DFT results

Cd₉Nb₇Zr₂ [P4/mmm] | r2SCAN | magnetic moment per atom 0.00 Bohr magnetons per atom
BF₁₂SOClC₂ (211) [P1] | r²SCAN+D4 | surface energy per unit area 0.06 J m-2